DFT results

## SF6 on Ru(0001)-(1×1)-H with H in fcc hollow sites, adsorbed as the whole molecule, 0.99 per square nanometre
r²SCAN+rVV10 results
smallest interatomic distance between non-bonded adsorbate F and surface Ru atoms: 3.56 Å
largest change in S–F bond distance upon adsorption: 0.002 Å